DFT results

| crystal | case | method | remark | total spin population on the O atoms [electrons] | total spin population on the Pb atoms [electrons] | total spin population on the Si atoms [electrons] |
|---|---|---|---|---|---|---|
| α-quartz SiO2 | silicon-site lead, spin-1/2 center with charge +1 and roughly C1 symmetry | HSE06 | HSE06, which gave the structure, may spread the hole too far | 1.02 | -0.01 | -0.02 |